r2SCAN+U run on Ni5(SeO3)4Br2 in P-1, at 600 K finished: lattice component of thermal conductivity (κl) = 1.3 W/mK, phonon thermal conductivity of the isotopically pure crystal = 1.3 W/mK, lattice contribution to the thermal conductivity with 100 nm grains = 1.1 W/mK, thermal diffusivity α (lattice only) = 0.51 mm²/s, CV per unit volume = 2.61 MJ/(m³ K), heat-capacity-weighted anharmonic phonon linewidth as a percentage of frequency = 5.9
r2SCAN run on Ce3MgAlS7 in P63, at 300 K finished: lattice thermal conductivity (κl) along [100] = 1.6 W/mK, κ_lat (b axis) = 1.6 W/mK, lattice part of the thermal conductivity along c = 2.6 W/mK
r2SCAN run on o-Zr3N4, at 300 K finished: lattice component of thermal conductivity (κl) = 5.0 W/mK, phonon thermal conductivity of the isotopically pure crystal = 5.1 W/mK, lattice contribution to the thermal conductivity with 100 nm grains = 4.0 W/mK, thermal diffusivity α (lattice only) = 2.0 mm²/s, CV per unit volume = 2.52 MJ/(m³ K), heat-capacity-weighted anharmonic phonon linewidth as a percentage of frequency = 2.3
r2SCAN run on LiBeN in P2_1/c, No. 14, at 300 K finished: lattice thermal conductivity (κl) along [100] = 16 W/mK, κ_lat (b axis) = 15 W/mK, lattice part of the thermal conductivity along c = 26 W/mK
r2SCAN run on ordered ZnGeAs1.5P0.5 in C2, No. 5, at 600 K finished: lattice thermal conductivity (κl) along [100] = 8.5 W/mK, κ_lat (b axis) = 8.9 W/mK, lattice part of the thermal conductivity along c = 8.6 W/mK
r2SCAN run on Sr4Cu2O7 in P2_1/c, No. 14, at 300 K finished: lattice component of thermal conductivity (κl) = 4.0 W/mK, phonon thermal conductivity of the isotopically pure crystal = 4.0 W/mK, lattice contribution to the thermal conductivity with 100 nm grains = 2.8 W/mK, thermal diffusivity α (lattice only) = 1.6 mm²/s, CV per unit volume = 2.50 MJ/(m³ K), heat-capacity-weighted anharmonic phonon linewidth as a percentage of frequency = 2.8
r2SCAN run on BaPtRuO6 in P312, No. 149, at 600 K (remark: metallic, and in good metals electrons carry most of the heat; the lattice part leaves out scattering by electrons, so may be too high) finished: lattice component of thermal conductivity (κl) = 2.5 W/mK, phonon thermal conductivity of the isotopically pure crystal = 2.5 W/mK, lattice contribution to the thermal conductivity with 100 nm grains = 2.2 W/mK, thermal diffusivity α (lattice only) = 0.97 mm²/s, CV per unit volume = 2.56 MJ/(m³ K), heat-capacity-weighted anharmonic phonon linewidth as a percentage of frequency = 3.6
r2SCAN run on ordered In0.75Ga0.25N in Cm, No. 8, at 300 K finished: lattice thermal conductivity (κl) along [100] = 54 W/mK, κ_lat (b axis) = 63 W/mK, lattice part of the thermal conductivity along c = 56 W/mK
r2SCAN run on Ba3WO6 in R-3, No. 148, at 600 K finished: lattice thermal conductivity (κl) along [100] = 1.7 W/mK, κ_lat (b axis) = 1.7 W/mK, lattice part of the thermal conductivity along c = 1.5 W/mK
r2SCAN run on Ba2YVO6 in Fm-3m, No. 225, at 300 K finished: lattice component of thermal conductivity (κl) = 4.2 W/mK, phonon thermal conductivity of the isotopically pure crystal = 4.2 W/mK, lattice contribution to the thermal conductivity with 100 nm grains = 3.5 W/mK, thermal diffusivity α (lattice only) = 1.7 mm²/s, CV per unit volume = 2.45 MJ/(m³ K), heat-capacity-weighted anharmonic phonon linewidth as a percentage of frequency = 4.3
r2SCAN+U run on Mg2FePtO6 in R3, No. 146, at 600 K finished: lattice component of thermal conductivity (κl) = 4.2 W/mK, phonon thermal conductivity of the isotopically pure crystal = 4.2 W/mK, lattice contribution to the thermal conductivity with 100 nm grains = 3.1 W/mK, thermal diffusivity α (lattice only) = 1.1 mm²/s, CV per unit volume = 3.67 MJ/(m³ K), heat-capacity-weighted anharmonic phonon linewidth as a percentage of frequency = 3.6
r2SCAN+rVV10 run on Ba2GaAsO in P21/m, at 300 K finished: lattice thermal conductivity (κl) along [100] = 1.4 W/mK, κ_lat (b axis) = 2.0 W/mK, lattice part of the thermal conductivity along c = 1.3 W/mK
r2SCAN run on RbCuGaF6 in C2, at 300 K finished: lattice component of thermal conductivity (κl) = 1.3 W/mK, phonon thermal conductivity of the isotopically pure crystal = 1.3 W/mK, lattice contribution to the thermal conductivity with 100 nm grains = 1.2 W/mK, thermal diffusivity α (lattice only) = 0.61 mm²/s, CV per unit volume = 2.19 MJ/(m³ K), heat-capacity-weighted anharmonic phonon linewidth as a percentage of frequency = 6.1
r2SCAN run on Al3O3N in R-3m, No. 166, at 600 K finished: lattice component of thermal conductivity (κl) = 18 W/mK, phonon thermal conductivity of the isotopically pure crystal = 18 W/mK, lattice contribution to the thermal conductivity with 100 nm grains = 12 W/mK, thermal diffusivity α (lattice only) = 4.5 mm²/s, CV per unit volume = 4.01 MJ/(m³ K), heat-capacity-weighted anharmonic phonon linewidth as a percentage of frequency = 1.6
r2SCAN run on BiMgVO5 in P21/c, at 300 K finished: lattice thermal conductivity (κl) along [100] = 3.1 W/mK, κ_lat (b axis) = 2.6 W/mK, lattice part of the thermal conductivity along c = 3.3 W/mK
r2SCAN run on Sr4PtTi3O12 in P4/m, No. 83, at 300 K finished: lattice thermal conductivity (κl) along [100] = 3.7 W/mK, κ_lat (b axis) = 3.7 W/mK, lattice part of the thermal conductivity along c = 3.6 W/mK
r2SCAN run on W2O3(PO4)2 in Pnma, No. 62, at 300 K finished: lattice thermal conductivity (κl) along [100] = 1.9 W/mK, κ_lat (b axis) = 4.9 W/mK, lattice part of the thermal conductivity along c = 2.2 W/mK
r2SCAN run on CrB-type YSi, at 600 K (remark: metallic, and in good metals electrons carry most of the heat; by r2SCAN, their part is 31 W/(m K) at 300 K; the lattice part leaves out scattering by electrons, so may be too high) finished: lattice thermal conductivity (κl) along [100] = 10 W/mK, κ_lat (b axis) = 7.3 W/mK, lattice part of the thermal conductivity along c = 9.7 W/mK
r2SCAN run on Rb2Al2Sb2O7 in P-3m1, No. 164, at 300 K finished: lattice thermal conductivity (κl) along [100] = 3.8 W/mK, κ_lat (b axis) = 3.8 W/mK, lattice part of the thermal conductivity along c = 1.6 W/mK
r2SCAN+rVV10 run on La3AlVSe7 in P6_3, No. 173, at 300 K finished: lattice thermal conductivity (κl) along [100] = 1.1 W/mK, κ_lat (b axis) = 1.1 W/mK, lattice part of the thermal conductivity along c = 1.9 W/mK
r2SCAN run on Ca5Si2N6 in C2/m, No. 12, at 300 K finished: lattice component of thermal conductivity (κl) = 2.0 W/mK, phonon thermal conductivity of the isotopically pure crystal = 2.0 W/mK, lattice contribution to the thermal conductivity with 100 nm grains = 1.9 W/mK, thermal diffusivity α (lattice only) = 0.93 mm²/s, CV per unit volume = 2.16 MJ/(m³ K), heat-capacity-weighted anharmonic phonon linewidth as a percentage of frequency = 3.5
r2SCAN+rVV10 run on La2MgS4 in Pnma, No. 62, at 600 K finished: lattice thermal conductivity (κl) along [100] = 0.95 W/mK, κ_lat (b axis) = 1.6 W/mK, lattice part of the thermal conductivity along c = 1.4 W/mK
r2SCAN run on Zr2FePtSb2 in I-42d, No. 122, at 300 K finished: lattice thermal conductivity (κl) along [100] = 9.7 W/mK, κ_lat (b axis) = 9.7 W/mK, lattice part of the thermal conductivity along c = 9.2 W/mK
r2SCAN run on NaCuPO4 in P212121, at 300 K finished: lattice component of thermal conductivity (κl) = 1.6 W/mK, phonon thermal conductivity of the isotopically pure crystal = 1.7 W/mK, lattice contribution to the thermal conductivity with 100 nm grains = 1.5 W/mK, thermal diffusivity α (lattice only) = 0.67 mm²/s, CV per unit volume = 2.46 MJ/(m³ K), heat-capacity-weighted anharmonic phonon linewidth as a percentage of frequency = 4.2
r2SCAN run on Ag3Mg2PtO6 in C2/m, No. 12, at 300 K (remark: metallic, and in good metals electrons carry most of the heat; the lattice part leaves out scattering by electrons, so may be too high) finished: lattice component of thermal conductivity (κl) = 16 W/mK, phonon thermal conductivity of the isotopically pure crystal = 16 W/mK, lattice contribution to the thermal conductivity with 100 nm grains = 8.2 W/mK, thermal diffusivity α (lattice only) = 6.1 mm²/s, CV per unit volume = 2.58 MJ/(m³ K), heat-capacity-weighted anharmonic phonon linewidth as a percentage of frequency = 0.91
r2SCAN+rVV10 run on BaIn2Te2Se2 in Cccm, at 300 K finished: lattice component of thermal conductivity (κl) = 1.4 W/mK, phonon thermal conductivity of the isotopically pure crystal = 1.4 W/mK, lattice contribution to the thermal conductivity with 100 nm grains = 1.0 W/mK, thermal diffusivity α (lattice only) = 1.2 mm²/s, CV per unit volume = 1.16 MJ/(m³ K), heat-capacity-weighted anharmonic phonon linewidth as a percentage of frequency = 2.2
r2SCAN run on Ca2YBiO6 in R3, at 300 K finished: lattice thermal conductivity (κl) along [100] = 8.0 W/mK, κ_lat (b axis) = 8.0 W/mK, lattice part of the thermal conductivity along c = 7.1 W/mK
r2SCAN+rVV10 run on EuMg2Sb2 in P-3m1, No. 164, at 600 K finished: lattice component of thermal conductivity (κl) = 2.8 W/mK, phonon thermal conductivity of the isotopically pure crystal = 2.9 W/mK, lattice contribution to the thermal conductivity with 100 nm grains = 2.1 W/mK, thermal diffusivity α (lattice only) = 2.0 mm²/s, CV per unit volume = 1.41 MJ/(m³ K), heat-capacity-weighted anharmonic phonon linewidth as a percentage of frequency = 2.0
r2SCAN+rVV10 run on ordered Ba0.5Sr0.5AgP in P-3m1, No. 164, at 300 K finished: lattice component of thermal conductivity (κl) = 3.9 W/mK, phonon thermal conductivity of the isotopically pure crystal = 4.0 W/mK, lattice contribution to the thermal conductivity with 100 nm grains = 2.9 W/mK, thermal diffusivity α (lattice only) = 2.4 mm²/s, CV per unit volume = 1.63 MJ/(m³ K), heat-capacity-weighted anharmonic phonon linewidth as a percentage of frequency = 1.3
r2SCAN run on MgO in R-3m, at 600 K finished: lattice component of thermal conductivity (κl) = 9.9 W/mK, phonon thermal conductivity of the isotopically pure crystal = 10 W/mK, lattice contribution to the thermal conductivity with 100 nm grains = 8.8 W/mK, thermal diffusivity α (lattice only) = 2.4 mm²/s, CV per unit volume = 4.08 MJ/(m³ K), heat-capacity-weighted anharmonic phonon linewidth as a percentage of frequency = 2.7
r2SCAN run on CaNb2O6 in C2/m, No. 12, at 300 K finished: lattice component of thermal conductivity (κl) = 6.7 W/mK, phonon thermal conductivity of the isotopically pure crystal = 6.8 W/mK, lattice contribution to the thermal conductivity with 100 nm grains = 4.8 W/mK, thermal diffusivity α (lattice only) = 3.0 mm²/s, CV per unit volume = 2.27 MJ/(m³ K), heat-capacity-weighted anharmonic phonon linewidth as a percentage of frequency = 2.2
r2SCAN+rVV10 run on KScTeSe in R3m, No. 160, at 300 K finished: lattice thermal conductivity (κl) along [100] = 4.2 W/mK, κ_lat (b axis) = 4.2 W/mK, lattice part of the thermal conductivity along c = 2.5 W/mK